Computed values

| formula | space group | functional | result |
|---|---|---|---|
| Ca5MgZn6 | Immm | DFT-r2SCAN | Ca 3d partial density of states at the Fermi level per eV per Ca atom 0.71; Zn 3d partial density of states at the Fermi level per eV per Zn atom 0.005 |
| Nb4InC2N | P-6m2 | DFT-r2SCAN | Nb 4d partial density of states at the Fermi level per eV per Nb atom 0.60; In 5s partial density of states at the Fermi level per eV per In atom 0.040; In 5p partial density of states at the Fermi level per eV per In atom 0.20; C 2p partial density of states at the Fermi level per eV per C atom 0.096; N 2p partial density of states at the Fermi level per eV per N atom 0.11 |
| Sr11Ca3 | Immm | DFT-r2SCAN | Sr 4d partial density of states at the Fermi level per eV per Sr atom 0.76; Ca 3d partial density of states at the Fermi level per eV per Ca atom 0.46 |
| Ca2Ni4SnAs3 | P-4m2 | DFT-r2SCAN | Ca 3d partial density of states at the Fermi level per eV per Ca atom 0.31; Ni 3d partial density of states at the Fermi level per eV per Ni atom 0.74; Sn 5s partial density of states at the Fermi level per eV per Sn atom 0.10; Sn 5p partial density of states at the Fermi level per eV per Sn atom 0.29; As 4s partial density of states at the Fermi level per eV per As atom 0.050; As 4p partial density of states at the Fermi level per eV per As atom 0.43 |